Simulation summary

Task: estimate the r2SCAN+U result for VZrO₄ in P2/c (remark: the crystal is unstable).
Answer: energy given off in reacting with ice 0.14 eV per molecule

Task: estimate the r2SCAN+U result for CaV3O8 in C2/m (remark: the crystal is unstable).
Answer: energy given off in reacting with ice 0.23 eV per molecule

Task: estimate the r2SCAN+U result for NbCrCaSrO₆ in Pc.
Answer: energy given off in reacting with ice 0.04 eV per molecule

Task: estimate the r2SCAN+U result for Magnéli phase tetravanadium heptoxide.
Answer: energy given off in reacting with ice 0.38 eV per molecule